Computed values

zinc metagermanate ilmenite, selenium dopant on a zinc site, 1 in every 8 substituted
functional: HSE06
calculated gap between filled and empty levels: 2.266 eV

CaF2 (calcium fluoride) (Pnma), erbium dopant on a calcium site, 1 in every 8 substituted
functional: RS-DDH
calculated gap between filled and empty levels: 4.388 eV
net spin moment of the cell: 2 μB
largest spin moment on one atom: 1.998 μB